Simulation summary

With r2SCAN+U+rVV10, we obtain for Ag$_{3}$MnBr$_{6}$Cl$_{2}$ (C2/m, No. 12) a minimum Ag–Cl interatomic distance of 2.41 Å, a minimum Ag–Br interatomic distance of 2.62 Å and a minimum Mn–Br interatomic distance of 2.64 Å.
Calculations on Cs2KInCl5 (Cmc21) with r2SCAN+rVV10 yield an E$_{form}$ of -1.95 eV per atom.
With r2SCAN+U+rVV10, we obtain for Cs$_{3}$Mo$_{2}$Cl$_{9}$ (P6$_{3}$/mmc, No. 194) a rate of change of the band gap with pressure of -55.9 meV/GPa, a computed volumetric deformation potential of the energy gap of 0.89 eV, a computed volume deformation potential of the minimum direct band gap of 0.89 eV, a logarithmic volume derivative of the magnetic moment of 0.07 and a K of 16.0 GPa.
Calculations on the 193Ir Mössbauer spectrum of skutterudite Sn$_{3}$Ir$_{2}$Te$_{3}$ (R$\bar{3}$, No. 148) with r2SCAN+rVV10 yield an average isomer shift relative to Ir metal of -0.61 mm/s.
Calculations on AlAs$_{3}$O$_{9}$ (Cc, No. 9) with r2SCAN yield an elastic constant C$_{44}$ of 38.6 GPa, an elastic constant C$_{55}$ of 49.5 GPa, an elastic constant C$_{66}$ of 59.0 GPa, an elastic constant C$_{15}$ of -18.6 GPa, an elastic constant C$_{25}$ of -2.9 GPa and an elastic constant C$_{35}$ of 0.6 GPa.
With r2SCAN+rVV10, we obtain for K$_{8}$CaSe$_{6}$ (I$\bar{4}$2m, No. 121) an orbital-resolved DOS at E$_{F}$ for Ca 3d (eV⁻¹ per Ca atom) of 0.079 and an orbital-resolved DOS at E$_{F}$ for Se 4p (eV⁻¹ per Se atom) of 0.66.
With r2SCAN, we obtain for Sc5Sb (Cmmm) a minimum Sc–Sb interatomic distance of 3.13 Å and a Sc–Sc nearest-neighbor distance of 3.13 Å.
With r2SCAN, we obtain for NaSb$_{3}$O$_{4}$Cl$_{2}$ (Amm2, No. 38) a m$_{e}$* of 0.62 m_e.
With r2SCAN, we obtain for Ca$_{2}$PbCuF$_{8}$ (P$\bar{1}$, No. 2) a magnetic moment at the Cu site of 0.76 μ_B.
With r2SCAN, we obtain for the 99Ru Mössbauer spectrum of AgNiRuF$_{6}$ (P$\bar{3}$1c, No. 163) a Ru isomer shift relative to Ru metal of -0.77 mm/s, a Ru quadrupole coupling constant of 1.40 mm/s, a zz component of the Ru electric-field-gradient tensor in its principal axis system of 18.1 ×10²¹ V/m² and a η$_{Q}$(Ru) of 0.00.
With r2SCAN+rVV10, we obtain for Ba2Sr2Pt (C2/m) an elastic constant C$_{44}$ of 8.0 GPa, an elastic constant C$_{55}$ of 2.7 GPa, an elastic constant C$_{66}$ of 8.2 GPa, an elastic constant C$_{15}$ of 3.3 GPa, an elastic constant C$_{25}$ of -3.3 GPa and an elastic constant C$_{35}$ of 0.6 GPa.
With r2SCAN, we obtain for Ce$_{3}$AlVS$_{7}$ (P6$_{3}$, No. 173) a Ce 5d orbital occupancy per atom of 1.7, a Ce 4f orbital occupancy per atom of 1.2, an occupied Ce 4f band centre relative to the VBM of -0.27 eV, an Al 3p orbital occupancy per atom of 1.6, a V 3d orbital occupancy per atom of 3.8 and an occupied V 3d band centre relative to the VBM of -1.49 eV.